Simulation summary

Experiment gives unstrained AlAs (cubic, F-43m) a density of 3.76 g/cm³ (300 K). PBEsol gives zinc-blende AlAs (F-43m) (+1.5% biaxial strain in the (001) plane) a mass density of 3.639 g/cm^3, an average distance from each atom to its closest neighbor of 2.472 Å, a minimum distance from Al to its nearest neighbors of 2.472 Å, a distance from Al to its farthest first-shell neighbor of 2.472 Å and a strain perpendicular to the (001) plane of -1.547 %.